Computed values

We ran r2SCAN on an In atom (bonded to 5 O; 2.68 Å from the defect) at interstitial H (charge -1; as a hydroxyl; nearest metals Zn at 2.4 Å, Ga at 2.4 Å, Zn at 2.5 Å, In at 2.7 Å and In at 2.8 Å) in am-InGaZnO4 (remark: not checked against measurements; a learned potential made the glass; metals trap two of the electrons, and in HSE06 such forms are almost never as stable as charge +1; without the cell's charged background, about 0.2 eV higher per unit of positive charge; with the core hole its sign may differ) and found that its initial-state In 1s core-level binding energy shift relative to the In average in the defect-free film is 0.08 eV and its In 1s binding energy shift in the initial-state approximation, relative to the same atom without the defect is -0.25 eV.